r2SCAN predicts that MgScIr4 (F-43m) (+1% uniaxial strain along [111], other dimensions held) has a mean distance to the nearest neighbour of 2.744 Å, a shortest distance from Ir to its first shell of neighbours of 2.591 Å and a longest distance from Ir to its first shell of neighbours of 2.615 Å.